DFT results

WNi2 (Immm)
functional: RPA@PBEsol
remark: doubtful: it includes the strain energy of another functional's geometry
formation energy: -0.03 eV/atom

KBa2SbO (P4/mmm)
functional: PBEsol0
calculated smallest direct gap: 1.472 eV